{"formula": "Cu2ZnSiTe2Se2", "sg": "#5", "case": "cobalt dopant on a zinc site (CoZn)", "xc": "r²SCAN, against HSE06's band edges", "defect acceptor level above the valence band edge [eV]": 1.06, "depth of the defect's deepest level from the nearer band edge [eV]": 0.29}
{"formula": "MgMnTe2", "sg": "#160", "case": "(01-18) facet", "xc": "r²SCAN+rVV10", "surface energy per unit area [J/m²]": 0.49}
{"formula": "Ca7Mg(O2)8", "sg": "#1", "xc": "DFT (PBEsol)", "magnetic moment [μB per atom]": 0.00}
{"formula": "Sc2MoO6", "sg": "#150", "case": "(11-21) facet", "xc": "DFT (r2SCAN)", "surface energy per unit area [J/m²]": 0.95}
{"formula": "Ca2FeSbO6", "sg": "P21/c", "case": "(111) surface", "xc": "r²SCAN+U", "surface energy per unit area [J/m²]": 1.39}
{"formula": "CuCdAlS3", "sg": "#8", "xc": "DFT (r2SCAN)", "r2SCAN-calculated ε_inf": 6.07}
{"formula": "KBi2CuS4", "sg": "#36", "case": "(001) facet", "xc": "DFT (r2SCAN)", "surface energy per unit area [J/m²]": 0.32}
{"formula": "In2SbAs", "sg": "P-4m2", "case": "Si on Sb's site", "xc": "a hydrogen-like model (on r²SCAN+rVV10's band mass)", "remark": "a hydrogen-like estimate", "defect acceptor level above the valence band edge [eV]": 0.04, "depth of the defect's deepest level from the nearer band edge [eV]": 0.04}